First-principles data

MnRuCoGa [F$\bar{4}$3m, No. 216] by HISS => total magnetic moment per atom 1.3 μB per atom
Pd$_3$NiCu$_2$(1 1 0) [P4/mmm, No. 123], d$_{slab}$ = 6.2 Å by r²SCAN => total magnetic moment per atom 0.3 μB per atom
MnCoPtAl(1 1 0) [F$\bar{4}$3m, No. 216], d$_{slab}$ = 4.2 Å by GGA-PBEsol => total magnetic moment per atom 1.2 μB per atom
Fe6Pd8CoNi [Cmmm] by r²SCAN => total magnetic moment per atom 1.5 μB per atom
fcc nickel by DFT-LDA => total magnetic moment per atom 0.6 μB per atom; vs expt.: saturation moment per atom 0.6 μB (bulk value)
RhCoPt2 [R-3m], (10-10) surface, 7.8 Å film by r²SCAN => total magnetic moment per atom 1.0 μB per atom
MnFeAs [F-43m] by r²SCAN (remark: doubtful) => total magnetic moment per atom 0.7 μB per atom
SrNiF4 [Cmc21], (010) surface, 7.2 Å film by DFT-LDA (remark: not the ground state) => total magnetic moment per atom 0.3 μB per atom
MnPSe$_4$ [C2/m, No. 12] by GGA-PBEsol => total magnetic moment per atom 0.4 μB per atom
Mn$_2$Fe$_2$PdNi$_5$ [Pmmm, No. 47] by DFT-LDA => total magnetic moment per atom 1.2 μB per atom
TiAu, thin (100)-oriented layer, thickness ~14 Å, Ag replacing the outermost Au atoms by SOGGA => total magnetic moment per atom 0.4 μB per atom
Gd2Co2B3C [P1] by GGA-PBEsol => total magnetic moment per atom 1.7 μB per atom
PbCuF$_4$(0 1 0) [C2/m, No. 12], d$_{slab}$ = 5.7 Å by GGA-PBEsol => total magnetic moment per atom 0.2 μB per atom
TaCo8 [I4/mmm], (110) surface, 10.6 Å film by GGA-PBEsol => total magnetic moment per atom 1.2 μB per atom
W$_2$TiVO$_8$(1 0 0) [Imm2, No. 44], d$_{slab}$ = 10.1 Å by r²SCAN => total magnetic moment per atom 0.1 μB per atom
IrCo$_2$NiGa$_4$(10$\bar{1}$0) [R$\bar{3}$m, No. 166], d$_{slab}$ = 3.6 Å by r2SCAN+rVV10 => total magnetic moment per atom 0.5 μB per atom